Computed values

HSE06 on r²SCAN geometries gives an O atom (bonded to 1 Ga and 3 Zn; 2.68 Å from the defect) at an O vacancy holding two H (charge 0; as two H on metals; the missing O was bonded to 2 Ga and 1 Zn; nearest metals Ga at 1.7 Å, Zn at 1.9 Å, Ga at 2.9 Å, Zn at 3.4 Å and Zn at 3.6 Å) in amorphous Ga-Zn mixed oxide with a molar Ga-to-Zn ratio of 1:5 (remark: such values missed their lab check; a learned potential made the glass; includes a lasting rearrangement of the glass) a quadrupole coupling C_Q of ¹⁷O of 4.37 MHz.
scalar-relativistic PBE0 predicts that an isolated pair of neutral Be and Br atoms (lowest electronic state found, classical scattering by the repulsive part of the potential, by centre-of-mass energy) (remark: not checked against measurements) has a momentum-transfer cross section (at 100 eV) of 2.19 Å², a momentum-transfer cross section (at 300 eV) of 1.11 Å², a momentum-transfer cross section (at 1000 eV) of 0.475 Å² and a momentum-transfer cross section (at 3000 eV) of 0.181 Å².
r²SCAN+rVV10 gives the reaction O-H* + Ru(EtCp)(dmpd) → O-Ru(dmpd)* + EtCpH (Ru(EtCp)(dmpd) = (2,4-dimethylpentadienyl)(ethylcyclopentadienyl)ruthenium) on OH-covered Cu2O(100) (5.6 bridging OH per nm²), a model for native Cu oxide (1.43 nm² supercell) a Bader charge of the reacting O atom at the transition state of -1.12 e, a Bader charge of the reacting H atom at the transition state of 0.41 e and a Bader charge of the reacting Ru atom at the transition state of 0.88 e.
PBEsol gives the band of the rock of CH3 bonded to Si (the highest in wavenumber of 3 such; 2 modes per cell) at the reacting site after the step N-H* + SiMe2(NMe2)2 → N-SiMe2(NMe2)* + HNMe2 on β-Si3N4(0001) covered with NH2 (6.0 nm⁻²) and NH (6.0 nm⁻²) (cell area 1.5 nm²) (remark: such values missed their lab check in r2SCAN+rVV10; the product may have lower forms) a harmonic wavenumber (intensity-weighted mean) of 816 cm-1.
r²SCAN+rVV10 predicts that perovskite SrTiO3 with 1 Hf for Ti in 4 formula units ((001) film clamped to the lattice of LaNiO3, space group P4, pseudocubic axes a ≤ b) (remark: not checked against measurements; for one orientation of the dopants; omits the quantum motion that keeps real SrTiO3 non-polar; includes local shifts around the defects) has a mean polar displacement of Ti along a of 0.000 Å, a mean polar displacement of Ti along b of 0.000 Å and a mean polar displacement of Ti along c of 0.125 Å.
RPBE + transition-state theory with r²SCAN vibrations gives Al2Ti [Cmmm] (stoichiometric crystal, with the a axis shorter than b) (remark: the same calculation in r2SCAN missed its lab check on diffusion in compounds; a lower path may exist) a Arrhenius activation energy at 300 °C of the net-transport (not tracer) diffusivity of Ti (along a) of 3.46 eV, a log10 of the net-transport (not tracer) diffusivity of Ti in cm²/s at 100 °C (along a) of -47.2, a log10 of the net-transport (not tracer) diffusivity of Ti in cm²/s at 300 °C (along a) of -31.0 and a log10 of the net-transport (not tracer) diffusivity of Ti in cm²/s at 400 °C (along a) of -26.5.
PBE0-D3(BJ)//ωB97X-D3(BJ) (ωB97X-V for some structures) gives the gas-phase oxidative addition Ru(PhEt) + HI → RuH(PhEt)I (PhEt: ethylbenzene) (remark: the same calculation in ωB97M-V missed its lab check on transition metals' reaction enthalpies) a reaction enthalpy at 298 K of -269.3 kJ/mol.
optB88-vdW//rev-vdW-DF2 predicts that CH3C(CH2)(CH3)N(ads) on nitrogen-terminated ε-TaN(10-11) (remark: the same calculation in rev-vdW-DF2 missed its lab check) has a formation energy (against CH4(g), NH3(g) and H2(g)) of 0.86 eV.